Calculated properties

Compound; Space group; Functional; Result
In2N3Sc; P-3m1; DFT-PBEsol; frequency of the lowest Γ-point optical mode (negative values denote imaginary frequencies) 107.5 cm⁻¹
Na3Ba3PBi2; P-62m; MACE-MPA-0 (machine-learned potential); frequency of the lowest Γ-point optical mode (negative values denote imaginary frequencies) 64.92 cm⁻¹
Co3NiRh2; P3m1; DFT-PBEsol; frequency of the lowest Γ-point optical mode (negative values denote imaginary frequencies) 77.48 cm⁻¹
PdPtSe2Te2; P2_1/c; PET-MAD-S 1.6 (machine-learned potential); frequency of the lowest Γ-point optical mode (negative values denote imaginary frequencies) 35.94 cm⁻¹
GeNi2SbZr2; I-42d; SevenNet-l3i5 (machine-learned potential); frequency of the lowest Γ-point optical mode (negative values denote imaginary frequencies) 75.01 cm⁻¹
Al5Co; P-3m1; EAM (force field); frequency of the lowest Γ-point optical mode (negative values denote imaginary frequencies) 64.73 cm⁻¹
AgI2Rb; I-4m2; DFT-PBEsol; frequency of the lowest Γ-point optical mode (negative values denote imaginary frequencies) 36.40 cm⁻¹
TaMn2S6; C2/m; rVV10; frequency of the lowest Γ-point optical mode (negative values denote imaginary frequencies) 30.95 cm⁻¹
AlAsGaSb; R3m; DFT-PBEsol; frequency of the lowest Γ-point optical mode (negative values denote imaginary frequencies) 38.69 cm⁻¹
TaMoB; Cmcm; DFT-PBEsol; frequency of the lowest Γ-point optical mode (negative values denote imaginary frequencies) 132.0 cm⁻¹
As6Ca3Hf2Y; C2/m; DFT-PBEsol; frequency of the lowest Γ-point optical mode (negative values denote imaginary frequencies) 79.09 cm⁻¹
Cl4HNa5; R-3m; DFT-PBEsol; "frequency of the lowest Γ-point optical mode (negative values denote imaginary frequencies) 51.90 cm⁻¹; average high-frequency dielectric constant 2.676; orientationally averaged refractive index in the long-wavelength limit 1.636; birefringence (ne − no) -0.016"
Co2Ti3W; P4/mmm; EAM (force field); frequency of the lowest Γ-point optical mode (negative values denote imaginary frequencies) 104.2 cm⁻¹
N2ScTi2; Immm; PET-MAD-S 1.6 (machine-learned potential); frequency of the lowest Γ-point optical mode (negative values denote imaginary frequencies) 238.2 cm⁻¹
IrMgO6Sr; P312; MACE-MPA-0 (machine-learned potential); frequency of the lowest Γ-point optical mode (negative values denote imaginary frequencies) 97.94 cm⁻¹
Ag3CoCu2; C2/m; MACE-MPA-0 (machine-learned potential); frequency of the lowest Γ-point optical mode (negative values denote imaginary frequencies) 67.28 cm⁻¹